First-principles data

Cu$_2$InAlO$_4$ (P$\bar{3}$m1, No. 164), +1.6% biaxial strain in (0001), no Poisson relaxation by RPBE (remark: doubtful) → harmonic mean of the directional hole effective masses 3.294 m_0
Ta$_3$VO$_{10}$ (Amm2, No. 38), (001)-plane biaxial strain: +0.8% by r²SCAN (remark: doubtful) → harmonic mean of the directional hole effective masses 7.412 m_0
La3Si2N3O4 (I-4m2), on the lattice of La3Ti2N3O4 by r²SCAN (remark: doubtful) → harmonic mean of the directional hole effective masses 4.655 m_0
InAlO$_3$ (R3c, No. 161) by DFT-LDA → harmonic mean of the directional hole effective masses 2.587 m_0
Ba$_2$ZrTiO$_6$ (Amm2, No. 38), +1% uniaxial deformation along [100] by GGA-PBE → harmonic mean of the directional hole effective masses 1.276 m_0, strain energy per atom 0.867 meV per atom, applied uniaxial stress (σ > 0 for tension) 2.026 GPa
SnSi$_3$C$_4$ (Amm2, No. 38), -1.6% uniaxial deformation along [100] by DFT-LDA → harmonic mean of the directional hole effective masses 0.475 m_0
SiO2 (P1), +0.5% biaxial strain in the (001) plane by DFT-LDA (remark: doubtful) → harmonic mean of the directional hole effective masses 4.613 m_0
Sc$_6$Se$_2$Te$_7$ (C2/m, No. 12) by DFT-LDA → harmonic mean of the directional hole effective masses 0.246 m_0
ScAl3B2N6 (P3m1), at 16 GPa by LAK → harmonic mean of the directional hole effective masses 0.871 m_0
CdPbO$_2$, two-dimensional structure, biaxial in-plane strain ε = +1% by MS2 → harmonic mean of the directional hole effective masses 0.547 m_0
YIn$_2$BN$_4$ (Cm, No. 8), at a pressure of 6 GPa by AM05 (remark: doubtful) → harmonic mean of the directional hole effective masses 0.837 m_0
Zr$_6$HfGeO$_{16}$ (C2, No. 5) by revTPSS (remark: doubtful) → harmonic mean of the directional hole effective masses 2.193 m_0